Computed values

Y2Se2S in Immm by r2SCAN+rVV10 shifted to the HSE06 gap -> refractive index along the a axis at 589 nm 2.77, refractive index along the b axis at 589 nm 2.72, c-axis refractive index at 589 nm 2.65
Sr2Ir3AgGe4 in P-4m2 by DFT (r2SCAN) -> absorptive part of the interband relative permittivity at 0.5 eV 89, absorptive part of the interband relative permittivity at 0.75 eV 61, absorptive part of the interband relative permittivity at 1 eV 40, absorptive part of the interband relative permittivity at 1.25 eV 31, absorptive part of the interband relative permittivity at 1.5 eV 22, absorptive part of the interband relative permittivity at 2 eV 10
Ca6Co2Sn7 in C2/m by DFT (r2SCAN) -> magnetic moment per atom 0.00 μB/atom
SrPbGa4O8 in Imm2 by DFT (r2SCAN) -> electron DOS mass mde 1.6 m0, effective conduction band density of states (300 K) 5.2e+19 cm⁻³, gap to the next-higher conduction band 1.01 eV, effective mass of a hole (m*h) 4.2 m0, hole DOS mass mdh 9.2 m0, valence band effective density of states Nv at 300 K 7e+20 cm⁻³
SrNiIrCu in R3m by DFT (r2SCAN) -> L* 77, CIE 1976 a* coordinate -1, CIE b* -1, C* value in CIELAB color space 2
YMg2CBi in P4/mmm by hybrid DFT (HSE06) -> calculated band gap including spin-orbit coupling 0.00 eV
C2H5KN3O3PS2 in P-1 by r2SCAN+rVV10 -> avg. Bader charge (S) -1.03 e
Ti4GeC2As in P-6m2 by DFT (r2SCAN) -> D(EF) 0.35 per eV per atom
Ca3MgAu4 in P4/mmm by DFT (r2SCAN) -> Au 5d orbital occupancy per atom 9.8, EF-referenced center of mass of the occupied Au 5d partial DOS -4.78 eV
Co2RhGa4 in I4/mmm by DFT (r2SCAN) -> G 71.9 GPa, Young's modulus E 187 GPa, Poisson ratio (ν) 0.30, ρ 8.58 g/cc, hydrostatic bulk modulus 154 GPa, universal anisotropy 0.81
Ir2AuGa2 in P4/mbm by DFT (r2SCAN) -> real part of the relative permittivity at 633 nm -4.9, ε″(633 nm) 20
MnSO3·3H2O in P212121 by r2SCAN+U+rVV10 -> energy separation to the next valence band of the same spin 0.00 eV
RbInBr2 in P4/mmm by r2SCAN+rVV10 -> normalized first moment of the occupied Br 4p projected density of states about the VBM -2.72 eV
C20H12N4S4 in P-1 by r2SCAN+rVV10 -> S 3p orbital occupancy per atom 3.9, normalized first moment of the occupied S 3p projected density of states about the VBM -3.08 eV
Na2AgTiF8 in Cmmm by DFT (r2SCAN) -> energy separation to the next valence band of the same spin 0.44 eV
Fe5CoIr6 in C2/m by DFT (r2SCAN) -> avg. Bader charge (Fe) 0.77 e, avg. Bader charge (Co) 0.55 e, avg. Bader charge (Ir) -0.73 e